low quartz (SiO2), H interstitial (H_i), charge -1, C1 symmetry, local vibrational mode: the highest of 3, mainly a stretch of Si-H | DFT (r2SCAN) (remark: the neighbours' giving way would lower it by roughly 1%) | anharmonic fundamental wavenumber without mode coupling 1985 1/cm | anharmonic wavenumber of the first overtone 3915 1/cm | anharmonic v = 0 → 1 transition wavenumber on deuteration (H → D) 1439 1/cm | anharmonic isotopic frequency ratio ν_H/ν_D 1.379 | relative anharmonic shift from the harmonic wavenumber -2.9 %
wurtzite ZnO [P6_3mc], complex formed by a H interstitial and a substitutional Na impurity at the Zn site (H_i–Na_Zn), charge 0, Cs symmetry, local vibrational mode: the highest of 4, mainly a stretch of O-H | DFT (r2SCAN) | anharmonic fundamental wavenumber without mode coupling 3396 1/cm | anharmonic wavenumber of the first overtone 6602 1/cm | anharmonic v = 0 → 1 transition wavenumber on deuteration (H → D) 2508 1/cm | anharmonic isotopic frequency ratio ν_H/ν_D 1.354 | relative anharmonic shift from the harmonic wavenumber -5.0 %
ordered Hf0.5Zr0.5O2 [Pc], complex formed by a H interstitial and a substitutional C impurity at the O site (H_i–C_O), polar orthorhombic phase, Hf and Zr in alternate (001) planes, charge +3, at a 3-fold site of O, C1 symmetry, local vibrational mode: the highest of 5, mainly a stretch of C-H | DFT (r2SCAN) (remark: the structure may be metastable in r2SCAN; the neighbours' giving way would lower it by roughly 1%) | anharmonic fundamental wavenumber without mode coupling 2890 1/cm | anharmonic wavenumber of the first overtone 5667 1/cm | anharmonic v = 0 → 1 transition wavenumber on deuteration (H → D) 2137 1/cm | anharmonic isotopic frequency ratio ν_H/ν_D 1.353 | relative anharmonic shift from the harmonic wavenumber -3.9 %
monoclinic HfO2, complex formed by a H interstitial and a H interstitial (H_i–H_i), charge 0, C1 symmetry, local vibrational mode: the highest of 4, mainly a stretch of H-H | DFT (r2SCAN) | anharmonic fundamental wavenumber without mode coupling 4055 1/cm | anharmonic wavenumber of the first overtone 7882 1/cm | anharmonic v = 0 → 1 transition wavenumber on deuteration of both H sites 2916 1/cm | anharmonic isotopic frequency ratio ν_H/ν_D 1.391 | relative anharmonic shift from the harmonic wavenumber -5.3 %